First-principles data

crystal  space group  functional  computed energy gap [eV]
CdHgSSe  R3m, No. 160  r²SCAN  0.21